DFT results

Compound & Symmetry & Case & Theory & Remark & Result \\
\hline
Ir(CH2CCH2)(CO)3 adsorbed on Ir(211) & - & - & r²SCAN+rVV10//rev-vdW-DF2 & the same calculation in rev-vdW-DF2 missed its lab check; some starts fell apart, so it may be short-lived & reaction energy to form it from solid iridium and gaseous CH4, H2O and H2 5.90 eV \\
single gas-phase pair of neutral Zn and Se atoms & - & spin treatment: unrestricted, state: lowest found & scalar-relativistic r²SCAN & - & twice the total spin projection (2S_z) at 0.6 Å 0.00; twice the total spin projection (2S_z) at 0.7 Å 2; twice the total spin projection (2S_z) at 0.8 Å 0.00; twice the total spin projection (2S_z) at 0.9 Å 0.00; twice the total spin projection (2S_z) at 1 Å 0.00; twice the total spin projection (2S_z) at 1.1 Å 0.00 \\
Cu3Au-type VIr3 & - & - & RPBE & not checked against measurements & ρλ at constant λ 10.7 ×10⁻¹⁶ Ω m² \\
bare Cu(111) & - & ordered monolayer of the phosphonic acid C10H6F17O3P (R-PO(OH)2 → RPO3* + H2, R = 1H,1H,2H,2H-perfluorodecyl), 3.64 molecules per nm², 2 per cell & rev-vdW-DF2 & this kind of calculation missed its lab check; such changes were mostly too negative & work function difference (coated minus uncoated) 1.27 eV \\
polar orthorhombic (Pca21) Hf0.5Zr0.5O2 with La on 6.25% of the cation sites and compensating vacancies on 1.56% of the O sites & - & (001) film at +3% biaxial strain, one quasi-random Hf15Zr15La2O63 cell & DFT-LDA & not checked against measurements & direction-averaged clamped-strain static permittivity 27.3; εzz^S (static, z along the film normal) 27.8; average high-frequency dielectric constant ε∞ 5.27; εa at fixed strain (static, long axis) 22.9; low-frequency dielectric constant along [010], clamped cell 31.1; static k value along the polar c axis at fixed strain 27.8 \\
gaseous N,N'-diisopropyl-N'',N''-dimethylguanidine (Hguan) & - & C atom (bonded to 3 N), free molecule & PBEsol ΔSCF on r²SCAN+rVV10 geometries & - & binding energy Eb of the carbon 1s level with respect to the vacuum level on a scale anchored to one measured peak 292.22 eV; shift in C 1s core ionisation energy relative to carbon attached to 4 H in CH4 gas 1.38 eV \\
amorphous In2O3 (a-In2O3) & - & O atom (bonded to 3 In at 2.02 to 2.06 Å), pristine, quenched model 2 & r²SCAN & such values missed their lab check; a learned potential made the glass & ¹⁷O C_Q 5.49 MHz; ηQ 0.16 \\
amorphous In-Ga-Zn oxide (In:Ga:Zn = 1:1:4) & - & O atom (bonded to 1 Ga and 3 Zn; 3.53 Å from the defect) at an O vacancy (charge 0; the missing O was bonded to 4 Zn; nearest metals Zn at 1.7 Å, Zn at 1.8 Å, Zn at 2.0 Å, Zn at 2.1 Å and Zn at 2.8 Å) & HSE06 on r²SCAN geometries & such values missed their lab check; a learned potential made the glass & ¹⁷O C_Q 1.80 MHz \\
InGaZnO4 & P2/m & H_i–O_i center, Ga and Zn ordered in rows, charge +1, on the O site with 1 Ga at 1.94 Å and 3 In at 2.21 to 2.23 Å, atom: Ga with 5 O at 1.86 to 2.11 Å, 2.4 Å from the defect & HSE06 ΔSCF on r²SCAN geometries & such values missed their lab check, which had only other elements & change in gallium 2p binding energy from its perfect-crystal value 0.64 eV \\
single gas-phase pair of neutral N and Kr atoms & - & head-on impact, CM-frame energies, lowest electronic state obtained & scalar-relativistic ωB97M-V & not checked against measurements & turning-point distance for a collision energy of 1000 eV 0.4042 Å; turning-point distance for a collision energy of 3000 eV 0.2563 Å \\
bare monoclinic ZrO2(-111) & - & ligand transfer O* + Hacac → O-H* + acac*, which hands acac to a top Zr atom (originally bonded to 6 O), 1.33 nm² cell & ωB97M-V//r²SCAN+rVV10 & not checked against measurements & adsorption energy before reaction (negative if bound) -1.78 eV; ΔE from the separated reactants to the product -2.65 eV; reaction energy (from the separated reactants to the product, in the surface's lowest form found) -2.87 eV \\
gas-phase dissociative electron attachment e⁻ + AlMe2Ph → AlMe2⁻ + Ph & - & - & CCSD(T)//ωB97X-D3(BJ) & not checked against measurements & thermodynamic threshold energy at 0 K 3.10 eV \\